With DFT (r2SCAN), we obtain for the Ti$_{3}$Au–diamond(111) interface an interfacial energy of 2.52 J/m^2.

With r2SCAN+rVV10 with HSE06 band edges, we obtain for a film of hexagonal Cr$_{2}$AlC(0001) on cubic Mg$_{2}$Ge(111) (remark: this method failed a lab check: a barrier's change between two metals on one substrate) an E$_{c}$ − E$_{F}$ at the interface of -0.19 eV and an E$_{F}$ − E$_{v}$ at the interface of 0.61 eV.